Task: estimate the PBE result for trigonal Cd4SSeTe2 (space group P3m1) (+0.75% biaxial strain in the (0001) plane).
Answer: strain energy per atom 0.655 meV/atom and mean in-plane normal stress in the tension-positive convention 0.520 GPa

Q: What does PET-OMat-S (machine-learned potential) give for YGaAl<sub>4</sub>N<sub>6</sub> (space group No. 8) ((001) biaxial strain, ε = -0.5%)?
A: The strain energy per atom is 0.661 meV/atom and the mean in-plane normal stress in the tension-positive convention is -1.704 GPa.

Task: estimate the EAM (force field) result for beta-Ti3Au (space group Pm-3n) (+1.6% biaxial strain in the (001) plane, other dimensions held).
Answer: strain energy per atom 7.122 meV/atom and mean in-plane normal stress in the tension-positive convention 3.729 GPa

Q: What does LDA give for elpasolite Cs<sub>2</sub>LiYCl<sub>6</sub> (space group No. 225) (-2.4% uniaxial strain parallel to [001])?
A: The strain energy per atom is 2.086 meV/atom and the uniaxial stress σ (positive in tension) is -1.083 GPa.

Task: estimate the MACE-MPA-0+D3(BJ) (machine-learned potential) result for a sheet of SnSSe (+1.2% uniaxial strain along a shortest lattice vector).
Answer: strain energy per atom 1.025 meV/atom and uniaxial membrane stress (negative in compression) 0.668 N/m

Q: What does GFN1-xTB (tight binding) give for Ni<sub>3</sub>Si (space group No. 221) (biaxially strained by +3.6% in the (111) plane, cell otherwise fixed)?
A: The strain energy per atom is 16.78 meV/atom and the mean in-plane normal stress in the tension-positive convention is 4.788 GPa.

Q: What does PBEsol give for Lu<sub>2</sub>Si<sub>2</sub>O<sub>7</sub> (space group No. 227) (+1% strain along [110], no Poisson relaxation)?
A: The strain energy per atom is 1.117 meV/atom and the uniaxial stress σ (positive in tension) is 4.216 GPa.

Task: estimate the PET-OMat-S (machine-learned potential) result for 33R-SiC (+3% strain along [11-20], no Poisson relaxation).
Answer: strain energy per atom 13.35 meV/atom and uniaxial stress σ (positive in tension) 13.11 GPa

Task: estimate the PBEsol result for YAlO3 (space group R32) (-3% uniaxial strain along [0001]).
Answer: strain energy per atom 5.443 meV/atom and uniaxial stress σ (positive in tension) -4.918 GPa

Q: What does PBEsol give for A15 V3As (space group Pm-3n) (+0.5% biaxial strain in the (110) plane)?
A: The strain energy per atom is 0.653 meV/atom and the mean in-plane normal stress in the tension-positive convention is 1.869 GPa.

Q: What does MACE-MPA-0+D3(BJ) (machine-learned potential) give for NiPS3 (space group C2/m) (+1% uniaxial strain along [100])?
A: The strain energy per atom is 0.579 meV/atom and the uniaxial stress σ (positive in tension) is 1.013 GPa.

Q: What does PET-OMat-S (machine-learned potential) give for AlBN<sub>2</sub> (space group No. 156) ((0001) biaxial strain, ε = +3%)?
A: The strain energy per atom is 25.16 meV/atom and the mean in-plane normal stress in the tension-positive convention is 15.23 GPa.

Task: estimate the PET-OMAD-S+D3(BJ) (machine-learned potential) result for MgZnSe<sub>2</sub> (space group No. 156) ((0001) biaxial strain, ε = +1.6%).
Answer: strain energy per atom 3.481 meV/atom and mean in-plane normal stress in the tension-positive convention 1.454 GPa

Q: What does PET-MAD-S 1.6 (machine-learned potential) give for NbMoN<sub>2</sub> (space group No. 8) (biaxially strained by +2% in the (001) plane, cell otherwise fixed)?
A: The strain energy per atom is 18.24 meV/atom and the mean in-plane normal stress in the tension-positive convention is 13.73 GPa.

Q: What does PET-OMat-S (machine-learned potential) give for LaBiAl<sub>2</sub>O<sub>6</sub> (space group No. 121) (+1.5% strain along [100], no Poisson relaxation)?
A: The strain energy per atom is 2.469 meV/atom and the uniaxial stress σ (positive in tension) is 4.660 GPa.

Task: estimate the LDA result for In<sub>5</sub>GaN<sub>6</sub> (space group No. 157) (+3% uniaxial strain parallel to [1-100]).
Answer: strain energy per atom 6.648 meV/atom and uniaxial stress σ (positive in tension) 5.039 GPa

Q: What does PET-MAD-S 1.6 (machine-learned potential) give for Mg<sub>3</sub>ZnCd<sub>2</sub>S<sub>3</sub>Se<sub>3</sub> (space group No. 8) (+1.5% uniaxial strain parallel to [010])?
A: The strain energy per atom is 0.923 meV/atom and the uniaxial stress σ (positive in tension) is 0.802 GPa.

Q: What does r²SCAN give for novgorodovaite (CaCH<sub>2</sub>O<sub>3</sub>Cl) ((001) biaxial strain, ε = -0.5%)?
A: The strain energy per atom is 0.387 meV/atom and the mean in-plane normal stress in the tension-positive convention is -0.773 GPa.

Task: estimate the PET-OMAD-S+D3(BJ) (machine-learned potential) result for P<sub>4</sub>S<sub>5</sub> (space group No. 11) (+1.5% uniaxial strain parallel to [001]).
Answer: strain energy per atom 0.426 meV/atom and uniaxial stress σ (positive in tension) 0.390 GPa

Task: estimate the PBEsol result for HfSiO<sub>4</sub> (space group No. 3) (strained +4.5% in shear between [001] and [010]).
Answer: strain energy per atom 1.328 meV/atom and τ<sub>shear</sub> 0.614 GPa

Task: estimate the PET-OMat-S (machine-learned potential) result for Fe<sub>3</sub>Co<sub>5</sub> (space group No. 25) (biaxially strained by +1.6% in the (010) plane, cell otherwise fixed).
Answer: strain energy per atom 5.031 meV/atom and mean in-plane normal stress in the tension-positive convention 2.002 GPa

Q: What does MACE-MPA-0 (machine-learned potential) give for Ru<sub>5</sub>Co (space group No. 164) ((0001) biaxial strain, ε = -3%)?
A: The strain energy per atom is 57.13 meV/atom and the mean in-plane normal stress in the tension-positive convention is -23.70 GPa.

Task: estimate the GFN1-xTB (tight binding) result for In<sub>3</sub>Ga<sub>3</sub>Al<sub>2</sub>N<sub>8</sub> (space group No. 8) ((100) biaxial strain, ε = +3%).
Answer: strain energy per atom 12.65 meV/atom and mean in-plane normal stress in the tension-positive convention 4.496 GPa

Task: estimate the LDA result for GeSi2 (space group C2/m) (+3.6% uniaxial strain along [100]).
Answer: strain energy per atom 13.64 meV/atom and uniaxial stress σ (positive in tension) 5.927 GPa